La₂MgO₄ in Cmce | r2SCAN shifted to the HSE06 gap | n(0) 2.03 | high-frequency dielectric constant 4.12 | optical constant n at 589 nm 2.07 | birefringence Δn at long wavelengths 0.097 | birefringence (λ = 589 nm) 0.102 | Abbe coefficient 38
SrPd₂B₂C in I4/mmm | r2SCAN | Pd 4d orbital occupancy per atom 9.2 | occupied Pd 4d band center relative to the Fermi level -3.92 eV | B 2p orbital occupancy per atom 2.5 | occupied B 2p band center relative to the Fermi level -4.75 eV | C 2p orbital occupancy per atom 3.6 | occupied C 2p band center relative to the Fermi level -4.27 eV
YFe₂As₂ in I4/mmm | r2SCAN | Y 4d PDOS at EF (states/eV/Y atom) 0.41 | Fe 3d PDOS at EF (states/eV/Fe atom) 0.38 | As 4s PDOS at EF (states/eV/As atom) 0.012 | As 4p PDOS at EF (states/eV/As atom) 0.10
BaYOsO₆ in P312 | r2SCAN | m* of holes parallel to the (001) plane 8.6 m_e | mh* along c 4.9 m_e
MnPtAu₆ in C2/m | r2SCAN | saturation magnetization 0.38 T | spin polarization P at the Fermi energy -16 %
CaGa₂Br₆ in R3 | r2SCAN+rVV10 shifted to the HSE06 gap | absorption threshold for vertical transitions at α = 1 μm⁻¹ 4.19 eV | computed E_onset − Eg 0.10 eV | absorption threshold for vertical transitions at α = 10 μm⁻¹ 4.31 eV | optical absorption coefficient for vertical transitions at a wavelength of 589 nm 0.00 per μm | photovoltaic efficiency limit of a 0.5 μm film from direct optical transitions 0.0 %
BaNi₃Cu₂ in P6/mmm | r2SCAN | electric field gradient (EFG) Vzz at barium nuclei 9.31 ×10²¹ V/m² | barium electric field gradient (EFG) asymmetry parameter 0.00 | Ba quadrupolar coupling constant CQ (absolute value) 53.1 MHz | highest Ba NQR frequency 26.6 MHz | electric field gradient (EFG) Vzz at nickel nuclei 2.61 ×10²¹ V/m² | nickel electric field gradient (EFG) asymmetry parameter 0.69
Cs₂MoC₂O₄S₅ in Pna2₁ | r2SCAN with spin–orbit coupling | hole-band spin splitting 0.00 meV | conduction-electron spin splitting 5 meV
Zr₂ON₂ in P1 | r2SCAN | computed E_gap 2.15 eV
Mn₃Cr(PO₄)₆ in R3 | r2SCAN+U | pressure coefficient of the band gap dE_g/dP 15.6 meV/GPa | computed bandgap volume deformation potential αV -1.17 eV | computed volume deformation potential of the minimum direct band gap -1.22 eV | d ln μ/d ln V of the magnetic moment μ 0.38 | B 74.9 GPa
Ni₃Pt₇ in P1̄ | r2SCAN | mean atomic volume 14.2 Å³/atom
Ta5Mn in C2/m | r2SCAN | interband contribution to ε2 at 0.5 eV 70 | interband contribution to ε2 at 0.75 eV 34 | interband contribution to ε2 at 1 eV 28 | interband contribution to ε2 at 1.25 eV 29 | interband contribution to ε2 at 1.5 eV 27 | interband contribution to ε2 at 2 eV 24
GaPoBr in Pnnm | r2SCAN shifted to the HSE06 gap with spin–orbit coupling | n(0) 2.80 | high-frequency dielectric constant 7.84 | optical constant n at 589 nm 3.38 | birefringence Δn at long wavelengths 0.492 | birefringence (λ = 589 nm) 1.030 | absorption threshold for vertical transitions at α = 1 μm⁻¹ 1.49 eV
Sc₂Rh₂Zn₁₅ in R3̄m | r2SCAN | bulk resistivity times mean free path along the axis where the product is largest 25.3 ×10⁻¹⁶ Ω m²
LaPtGa in P63/mmc | r2SCAN | unscreened free-carrier plasma energy ħω_p 4.34 eV | lowest of the three principal unscreened plasma energies 4.15 eV | lowest plasmon energy 4.68 eV | transparency window width above the plasmon energy 0.00 eV | plasmonic FOM (−Re ε/Im ε) at 633 nm 0.78 | solar absorptivity of the opaque material 40 %
Mn₆AlGe in P4/mmm | r2SCAN | unscreened free-carrier plasma energy ħω_p 3.47 eV | lowest plasmon energy 17.52 eV | solar absorptivity of the opaque material 44 % | daylight transmittance of a 10 nm film 24 % | mean imaginary part of the interband dielectric function from 800 to 2500 nm 36
InTi4N3 in P63/mmc | r2SCAN | reflectivity at 450 nm 53 % | reflectivity at 550 nm 63 % | reflectivity at 633 nm 65 % | reflectivity at 650 nm 64 %
La2MnTiS6 in P21/c | r2SCAN | modulus of rigidity 35.9 GPa | Young's modulus of elasticity 93.3 GPa | Poisson coefficient 0.30 | calculated density 4.42 g/cm3 | B 76.7 GPa | elastic anisotropy (universal index) 0.30
Co₇Ga₃ in C2/m | r2SCAN | elastic tensor component C11 358 GPa | elastic tensor component C12 83.8 GPa | elastic tensor component C13 115 GPa | elastic tensor component C22 333 GPa | elastic tensor component C23 133 GPa | elastic tensor component C33 300 GPa
Zr6ZnGa5 in Immm | r2SCAN | λ at the reflectance dip 460 nm | reflectivity at the dip 46 %
CsCeS₂ in P6₃/mmc | r2SCAN+rVV10 shifted to the HSE06 gap | absorption threshold for vertical transitions at α = 1 μm⁻¹ 2.91 eV | computed E_onset − Eg 0.05 eV | absorption threshold for vertical transitions at α = 10 μm⁻¹ 5.33 eV | optical absorption coefficient for vertical transitions at a wavelength of 589 nm 0.00 per μm | photovoltaic efficiency limit of a 0.5 μm film from direct optical transitions 4.9 %
Ba₂LaS₃ in P3̄m1 | r2SCAN+rVV10 | interband contribution to ε2 at 3 eV 0.35 | interband contribution to ε2 at 5 eV 3.9
BaPd₂InSn in P4/nmm | r2SCAN | spectral extent of optical hyperbolicity 0.00 eV | mean imaginary part of the interband dielectric function from 800 to 2500 nm 34
CaCuCo₂F₈ in Cmmm | r2SCAN+U shifted to the HSE06 gap | na(589 nm) 1.55 | index of refraction along b at a wavelength of 589 nm 1.47 | refractive index n in the crystallographic c direction at λ = 589 nm 1.55
KAgZrTeSe₂ in P2₁/m | r2SCAN+rVV10 | N(EF) including spin-orbit coupling 0.03 per eV per atom
BaLaFeTiO₆ in F4̄3m | r2SCAN+U | Ba 5p orbital occupancy per atom 5.9 | centroid of the occupied Ba 5p PDOS (E_VBM = 0) -10.14 eV | La 5d orbital occupancy per atom 1.1 | centroid of the occupied La 5d PDOS (E_VBM = 0) -2.79 eV | La 4f orbital occupancy per atom 0.2 | centroid of the occupied La 4f PDOS (E_VBM = 0) -1.84 eV
ordered Ta₀.₈Nb₀.₂Rh in P4/mmm | r2SCAN | mean Bader basin volume V_Bader of Ta 13.8 Å³ | mean Bader basin volume V_Bader of Nb 13.8 Å³ | mean Bader basin volume V_Bader of Rh 17.5 Å³
CsHg₂InCl₄ in P1 | r2SCAN+rVV10 shifted to the HSE06 gap | n(0) 1.98 | high-frequency dielectric constant 3.91 | optical constant n at 589 nm 2.07 | birefringence Δn at long wavelengths 0.144 | birefringence (λ = 589 nm) 0.220 | Abbe coefficient 12
Hf₂Ni₄AlSi₃ in P4̄m2 | r2SCAN | bulk resistivity times mean free path along the axis where the product is largest 12.8 ×10⁻¹⁶ Ω m²
ordered Mg₀.₅Hg₀.₅Se in P3m1 | r2SCAN+rVV10 | Hg 5d orbital occupancy per atom 10 | centroid of the occupied Hg 5d PDOS (E_VBM = 0) -6.37 eV | Se 4p orbital occupancy per atom 5.2 | centroid of the occupied Se 4p PDOS (E_VBM = 0) -2.23 eV
Sr₂RuRhGe₂ in P4̄m2 | r2SCAN | Ge quadrupolar coupling constant CQ (absolute value) 9.60 MHz | highest Ge NQR frequency 1.60 MHz
FrK₂Ag₃Bi₂ in R3̄m | r2SCAN+rVV10 | energy above the convex hull 0.0 meV atom⁻¹ | calculated density 6.49 g/cm3 | spin-orbit-corrected formation energy per atom -0.310 eV atom⁻¹